Calculated properties

Task: estimate the ωB97M-V with measured sublimation enthalpies result for the reaction Ru(EtCp)2(g) + 5/2 CH3OH(g) → Ru(s) + 7 C2H4(g) + 5/2 CO(g) (remark: this method missed its lab check).
Answer: reaction enthalpy at 298 K 4.97 eV

Task: estimate the ωB97M(2) with measured sublimation enthalpies result for the molybdenum film growth reaction Mo(CH2CHCHCH2)3(g) + 12 H2O2(g) → Mo(s) + 12 CO2(g) + 21 H2(g) (remark: the same calculation in ωB97M-V missed its lab check).
Answer: reaction enthalpy at 298 K -35.67 eV